Simulation summary

formula & space group & case & theory & result \\
\hline
B6S & R-3m & - & r2SCAN+rVV10 & density ρ 2.60 g/cm³; decomposition energy ΔEd (compound minus competing phases) 34 meV atom⁻¹; cohesive energy 6.12 eV/atom \\
LuCuO3 & P21212 & - & r2SCAN+U & net spin moment 0.00 μ_B/atom \\
C1 Sn5 & P-3m1 & - & r2SCAN & theoretical energy gap 0.00 eV \\
Ag2 Cu1 O4 Se1 & P21/m & - & r2SCAN+rVV10 & net spin moment 0.00 μ_B/atom \\
Nb1 O3 Sn1 & C2/c & - & r2SCAN+rVV10 & cell volume per atom 14.5 A^3/atom \\
FePd2 & I4/mmm & - & r2SCAN & largest atomic magnetic moment 3.45 μB; Js 1.09 T; absolute value of the spin polarization at EF 53 %; energy advantage of parallel spin alignment over the best alternative arrangement 31 meV per magnetic atom \\
diniobium trioxide (Nb2O3) & R-3c & - & PBEsol & net spin moment 0.00 μ_B/atom \\
LiTi2VS4 & P-3m1 & - & r2SCAN & density ρ 3.70 g/cm³; decomposition energy ΔEd (compound minus competing phases) 34 meV atom⁻¹; cohesive energy 4.95 eV/atom; Fermi-level density of states 0.33 per eV per atom \\
Ni1 Si1 V1 & Pnma & (101) face & r2SCAN & surface energy 2.52 J/m^2 \\
Os3 Ti3 V2 & R-3m & - & OFR2 & density ρ 11.93 g/cm³; Fermi-level density of states 0.55 per eV per atom \\
Co1 N2 W1 & Cmcm & - & r2SCAN & E_f -0.24 eV/atom \\
CuCdO2 & P21/c & - & r2SCAN+U & density ρ 7.51 g/cm³; decomposition energy ΔEd (compound minus competing phases) 47 meV atom⁻¹ \\
Li6Nb4Mn5H30 & C2/m & - & PBEsol+DMFT at 600 K with a fixed double counting & magnetic-ion PDOS normalized to the total DOS at the poorer DMFT gap edge (0 when the gap is absent or determined by a wide band) 0.00 % \\
Li1 N3 Sn2 & Cmc21 & (010) face & r2SCAN & surface energy 1.38 J/m^2 \\
F2 Ru3 S5 & P21 & - & r2SCAN+rVV10 & density ρ 5.72 g/cm³; decomposition energy ΔEd (compound minus competing phases) 27 meV atom⁻¹; cohesive energy 4.74 eV/atom; Fermi-level density of states 0.08 per eV per atom \\
Al1 B1 O2 & Pmmn & - & HSE06 & cell volume per atom 8.4 A^3/atom \\
Be3 C4 Sc2 Si1 & P-3m1 & - & r2SCAN & cell volume per atom 9.4 A^3/atom \\
Fe4 Ge1 O8 & R3m & - & r2SCAN & density ρ 5.03 g/cm³; decomposition energy ΔEd (compound minus competing phases) 100 meV atom⁻¹; cohesive energy 5.10 eV/atom \\
Mo1 O6 V1 Y2 & P21/c & - & r2SCAN+U & largest atomic magnetic moment 1.68 μB; Js 0.10 T; energy advantage of parallel spin alignment over the best alternative arrangement -17 meV per magnetic atom \\
La2 N3 Ti1 & Immm & - & r2SCAN & E_f -1.52 eV/atom \\
Ga3N2 & Imm2 & - & r2SCAN & net spin moment 0.00 μ_B/atom \\
half-Heusler TiIrAs & - & - & r2SCAN & compression modulus 185 GPa \\
BaMn2As2 & I4/mmm & - & r2SCAN & net spin moment 0.00 μ_B/atom \\
Ni1 O4 Zn1 Zr1 & P4122 & - & r2SCAN+U & E_f -2.43 eV/atom \\